DFT results

hcp aluminum by r²SCAN -> K$_{0}$ 89 GPa [measured: Al (Fm-3m): bulk modulus = 75 GPa (adiabatic)]
MgRuTaO6 [P42nm] by r²SCAN -> K$_{0}$ 196 GPa
intermetallic Sc$_{2}$NiRh [P4/mmm] by r²SCAN -> K$_{0}$ 132 GPa
intermetallic Hf$_{2}$MnCo [P4/mmm] by r²SCAN -> K$_{0}$ 159 GPa
intermetallic TiCrPt$_{6}$ [P4/mmm] by r²SCAN -> K$_{0}$ 245 GPa
Ag6AuF12 [P-1] by r²SCAN -> K$_{0}$ 46 GPa
Al2TiCl8 [C2/c] by r2SCAN+U+rVV10 -> K$_{0}$ 12 GPa
Hf$_{3}$Nb$_{2}$Ge$_{3}$ (hafnium niobium germanide) [P6$_{3}$/mcm] by r²SCAN -> K$_{0}$ 157 GPa
Zr$_{4}$BN$_{2}$ [Cmcm] by r²SCAN -> K$_{0}$ 199 GPa
Tb$_{2}$HfS$_{5}$ (terbium hafnium sulfide) [Pnma] by r²SCAN -> K$_{0}$ 93 GPa
Mg$_{2}$Co$_{3}$Si (magnesium cobalt silicide) [P6$_{3}$/mmc] by r²SCAN -> K$_{0}$ 128 GPa
intermetallic BaRhPt$_{2}$Ga$_{4}$ [R$\bar{3}$m] by r²SCAN -> K$_{0}$ 89 GPa